Calculated properties

MoTe4Br, sheet, -1% uniaxial strain in its plane, at right angles to a shortest lattice vector by SevenNet-0 (machine-learned potential) => energy relative to the unstrained cell 0.140 meV/atom, uniaxial stress, positive in tension -0.102 N/m
rhombohedral GeTe, ε_[11-20] = +1.5%, uniaxial by DFT-PBE => energy relative to the unstrained cell 1.195 meV/atom, uniaxial stress, positive in tension 0.985 GPa
CSi3 (space group P3m1), +1.8% shear strain between [0001] and [1-100] by PET-OMAD-S (machine-learned potential) => energy relative to the unstrained cell 1.070 meV/atom, shear stress 1.196 GPa
trigonal Co2Ni2CuPd (space group P3m1), ε_[0001] = +1%, uniaxial by EAM (force field) => energy relative to the unstrained cell 0.848 meV/atom, uniaxial stress, positive in tension 2.264 GPa
rhombohedral MgZnO2 (space group R-3m), -3% axial strain along [0001] at fixed cross-section by AM05 => energy relative to the unstrained cell 9.541 meV/atom, uniaxial stress, positive in tension -9.613 GPa
triclinic HfTiZr2O8 (space group P-1), +3% equibiaxial strain in (001), other strain components zero by DFT-r2SCAN => energy relative to the unstrained cell 29.60 meV/atom, mean in-plane stress, positive in tension 12.52 GPa
orthorhombic BaPbZr2O6 (space group Pmm2), (001)-plane biaxial strain: +1% by DFT-r2SCAN => energy relative to the unstrained cell 2.348 meV/atom, mean in-plane stress, positive in tension 2.797 GPa
Ga2SeS, two-dimensional crystal, biaxial in-plane strain ε = +1% by DFT-PBE => energy relative to the unstrained cell 1.281 meV/atom, mean in-plane stress, positive in tension 0.844 N/m
rhombohedral GeSiN2 (space group R3m), +2% equibiaxial strain in (0001), other strain components zero by PBE+D3(BJ) => energy relative to the unstrained cell 13.19 meV/atom, mean in-plane stress, positive in tension 7.763 GPa
tetragonal BaMg2Pb2 (space group P4/nmm), +1.5% equibiaxial strain in (001), other strain components zero by PET-OMat-S (machine-learned potential) => energy relative to the unstrained cell 3.035 meV/atom, mean in-plane stress, positive in tension 0.993 GPa
orthorhombic Cs2PbO3 (space group Cmcm), (001)-plane biaxial strain: +3% by DFT-PBE => energy relative to the unstrained cell 9.106 meV/atom, mean in-plane stress, positive in tension 1.910 GPa
trigonal Sn2Ge5Si (space group P3m1), ε_[0001] = +0.75%, uniaxial by PET-OMat-S (machine-learned potential) => energy relative to the unstrained cell 0.499 meV/atom, uniaxial stress, positive in tension 0.790 GPa
orthorhombic Ba2ZnAsBi (space group Ima2), ε_[100] = +0.8%, uniaxial by DFT-PBE => energy relative to the unstrained cell 0.358 meV/atom, uniaxial stress, positive in tension 0.448 GPa
TlI (space group Fm-3m), +1% biaxial strain in the (001) plane, other dimensions held by PET-OMat-S (machine-learned potential) => energy relative to the unstrained cell 0.967 meV/atom, mean in-plane stress, positive in tension 0.332 GPa
8H-SiC, ε_[0001] = -3%, uniaxial by EDIP (force field) => energy relative to the unstrained cell 12.06 meV/atom, uniaxial stress, positive in tension -12.33 GPa
trigonal GeSiC2 (space group P3m1), (11-20)-plane biaxial strain: +2.4% by GFN1-xTB (tight binding) => energy relative to the unstrained cell 17.05 meV/atom, mean in-plane stress, positive in tension 9.319 GPa